CuAl2O4 (Fd-3m)
functional: r2SCAN
R at λ = 450 nm: 12 %
R at λ = 550 nm: 9 %
R at λ = 633 nm: 9 %
R at λ = 650 nm: 8 %

MgZr2In3 (Cmmm)
functional: r2SCAN
R at λ = 450 nm: 53 %
R at λ = 550 nm: 50 %
R at λ = 633 nm: 49 %
R at λ = 650 nm: 49 %

Mg2HfZr2 (I4/mmm)
functional: r2SCAN
R at λ = 450 nm: 60 %
R at λ = 550 nm: 59 %
R at λ = 633 nm: 63 %
R at λ = 650 nm: 62 %

ThGe (Fm-3m)
functional: r2SCAN
R at λ = 450 nm: 44 %
R at λ = 550 nm: 41 %
R at λ = 633 nm: 42 %
R at λ = 650 nm: 43 %

ordered In0.25Ga0.625Al0.125 (P-1)
functional: r2SCAN
R at λ = 450 nm: 84 %
R at λ = 550 nm: 82 %
R at λ = 633 nm: 82 %
R at λ = 650 nm: 81 %

Hf5Ru6Sn (Immm)
functional: r2SCAN
R at λ = 450 nm: 47 %
R at λ = 550 nm: 49 %
R at λ = 633 nm: 49 %
R at λ = 650 nm: 50 %

MgAu2Zn (P4/mmm)
functional: r2SCAN
R at λ = 450 nm: 83 %
R at λ = 550 nm: 81 %
R at λ = 633 nm: 75 %
R at λ = 650 nm: 75 %

Ca3Rh2Ge4 (C2/m)
functional: r2SCAN
R at λ = 450 nm: 44 %
R at λ = 550 nm: 48 %
R at λ = 633 nm: 49 %
R at λ = 650 nm: 48 %

NiPdIn2 (Fm-3m)
functional: r2SCAN
R at λ = 450 nm: 54 %
R at λ = 550 nm: 50 %
R at λ = 633 nm: 41 %
R at λ = 650 nm: 39 %

Ca2Au3 (P4/mbm)
functional: r2SCAN
R at λ = 450 nm: 55 %
R at λ = 550 nm: 56 %
R at λ = 633 nm: 63 %
R at λ = 650 nm: 64 %

CaAgSn2 (Cmcm)
functional: r2SCAN
R at λ = 450 nm: 51 %
R at λ = 550 nm: 47 %
R at λ = 633 nm: 50 %
R at λ = 650 nm: 51 %

CrHfN2 (R-3m)
functional: r2SCAN
R at λ = 450 nm: 22 %
R at λ = 550 nm: 30 %
R at λ = 633 nm: 22 %
R at λ = 650 nm: 21 %

TaFeP (Pnma)
functional: r2SCAN
R at λ = 450 nm: 53 %
R at λ = 550 nm: 54 %
R at λ = 633 nm: 57 %
R at λ = 650 nm: 57 %

Ba2Ca3Rh2 (C2/m)
functional: r2SCAN
R at λ = 450 nm: 51 %
R at λ = 550 nm: 52 %
R at λ = 633 nm: 52 %
R at λ = 650 nm: 52 %

Sc2Ru12P7 (P-6)
functional: r2SCAN
R at λ = 450 nm: 52 %
R at λ = 550 nm: 54 %
R at λ = 633 nm: 54 %
R at λ = 650 nm: 54 %

HgIn8 (I4/mmm)
functional: r2SCAN
R at λ = 450 nm: 88 %
R at λ = 550 nm: 88 %
R at λ = 633 nm: 89 %
R at λ = 650 nm: 88 %

NiIn3 (Cmcm)
functional: r2SCAN
R at λ = 450 nm: 67 %
R at λ = 550 nm: 68 %
R at λ = 633 nm: 69 %
R at λ = 650 nm: 69 %

Sc2AgSn4 (I4/mmm)
functional: r2SCAN
R at λ = 450 nm: 58 %
R at λ = 550 nm: 62 %
R at λ = 633 nm: 61 %
R at λ = 650 nm: 61 %

Ba2MgAu3Al4 (P-4m2)
functional: r2SCAN
R at λ = 450 nm: 49 %
R at λ = 550 nm: 59 %
R at λ = 633 nm: 59 %
R at λ = 650 nm: 60 %

Y3AgZn8 (R3m)
functional: r2SCAN
R at λ = 450 nm: 58 %
R at λ = 550 nm: 60 %
R at λ = 633 nm: 65 %
R at λ = 650 nm: 65 %

CaLaZn4 (Imm2)
functional: r2SCAN
R at λ = 450 nm: 61 %
R at λ = 550 nm: 63 %
R at λ = 633 nm: 67 %
R at λ = 650 nm: 68 %

TaFe4Ir (F-43m)
functional: r2SCAN
R at λ = 450 nm: 58 %
R at λ = 550 nm: 60 %
R at λ = 633 nm: 60 %
R at λ = 650 nm: 60 %

SrPtIn4 (Cmcm)
functional: r2SCAN
R at λ = 450 nm: 62 %
R at λ = 550 nm: 66 %
R at λ = 633 nm: 70 %
R at λ = 650 nm: 69 %

Hf4Au2CN (P-3m1)
functional: r2SCAN
R at λ = 450 nm: 48 %
R at λ = 550 nm: 44 %
R at λ = 633 nm: 51 %
R at λ = 650 nm: 52 %